Simulation summary

Compound	Symmetry	System	Method	Remark	Result
Co4 Ni1 Pt1	Pmm2	(110) face, 6.2 Å thick	DFT-HSE06	-	density of states within about 0.2 eV of the Fermi energy 0.284 states/eV per atom; electron spin polarization in an energy window around EF -14.46 %; highest spin moment of any atom 2.250 μ_B
ordered InAs0.5Sb0.5	P4/nmm	(100) face, 8.5 Å thick	DFT-r2SCAN	-	mean nearest-neighbour distance 2.817 Å; vertical distance between the film's topmost and bottommost nuclei 6.315 Å; min. internuclear distance 2.624 Å
Ga2 N2 Ta1 Ti3	P3m1	Mn_Ti center (site 2 of 3), 1 of 12 replaced	DFT-HSE06	-	density of states within about 0.4 eV of the Fermi energy 0.314 states/eV per atom; electron spin polarization in an energy window around EF -8.70 %; total magnetic moment per cell 2.997 μ_B; highest spin moment of any atom 3.916 μ_B
Mg5 Zr4	I4/mmm	-	DFT (LDA)	doubtful: it includes the strain energy of another functional's geometry	E_form 0.03 eV/atom
ZnWO4	-	(001) film, about 8 Å thick ({101} on the underlying tetragonal axes), with S for the outermost O	HSE12	-	computed min. direct gap 2.427 eV
Ir1 Si1 Ti1	Pnma	Co_Ti center, 1 of 8 replaced	r²SCAN+rVV10	-	density of states within about 0.4 eV of the Fermi energy 0.552 states/eV per atom; electron spin polarization in an energy window around EF 6.43 %; total magnetic moment per cell 1.762 μ_B; highest spin moment of any atom 1.720 μ_B
Zn3AsPO8	P1	-	DFT-PBEsol	-	direction-averaged optical dielectric constant 3.527; long-wavelength refractive index n∞ averaged over polarisation directions 1.878
Al1 Ba1 In1 Pd2	Cmme	Y_Ba center, 1 of 6 replaced	DFT-PBEsol	-	substitution energy E_sub -0.34 eV